Computed values

crystal; symmetry; case; functional; result
BiScO₂Te; No. 107; -; MACE-MPA-0 (machine-learned potential); energy of formation -1.92 eV/atom
AgAu₃Pd₄; No. 12; +3% (100) biaxial strain; LDA; density of states within about 0.2 eV of the Fermi level 0.628 states/eV per atom